monoclinic HfO2 [P21/c], Sn on Hf's site next to interstitial H, net spin 0 μB at charge -1 and 1 μB at charge -2, in a metastable form at charge -1; r2SCAN (remark: one charge is never the lowest (negative U); the pair isn't bound at some charges; the host also self-traps holes; such values missed their lab check); full width at half maximum of the emission band at 0 K for hole capture at charge -2 0.58 eV